| formula | space group | theory | elastic stiffness constant C44 [GPa] | elastic stiffness constant C55 [GPa] | elastic stiffness constant C66 [GPa] | elastic stiffness constant C15 [GPa] | elastic stiffness constant C25 [GPa] | elastic stiffness constant C35 [GPa] |
|---|---|---|---|---|---|---|---|---|
| Fe2Ni3Ir2 | C2/m | r2SCAN meta-GGA | 144 | 88.4 | 140 | -17.6 | -3.8 | 43.7 |